Simulation summary

Calculations on the reaction Si-H* + Si2H6 → Si-SiH3* + SiH4 (ligand exchange on a hydrogen-ended surface) on Si(100)-(2×1):H (one H per dimer atom) (in-plane supercell area of 1.18 nm²) with r²SCAN+rVV10 (remark: its k-points omit Γ, so the gap may be too wide) yield a lowest unoccupied level of the slab (after the step, with any gaseous product gone, relative to vacuum) of -3.57 eV.

Calculations on the etch step (*O)2SiF(OH) + HF(g) → (*O)2SiF2 + H2O(g) (HF replacing OH) on α-quartz SiO2(0001) surface with 9.7 geminal OH groups per nm² (simulation cell of 1.44 nm²) with HSE06-D3(BJ)//r²SCAN+rVV10 yield a lowest unoccupied level of the slab (after the step, with any gaseous product gone, relative to vacuum) of -1.70 eV.

With HSE06-D3(BJ)//r²SCAN+rVV10, we obtain for the etch step (*Ge)3GeF + HF(g) + HF(g) → (*Ge)2GeF2 + *GeH + HF(g) (HF breaking the Ge-Ge back bond, with a second HF as the proton's relay) on slab of Ge(111) whose top-layer atoms are each capped with one H (simulation cell of 1.25 nm²) (remark: its k-points omit Γ, so the gap may be too wide) a lowest unoccupied level of the slab (after the step, with any gaseous product gone, relative to vacuum) of -3.50 eV.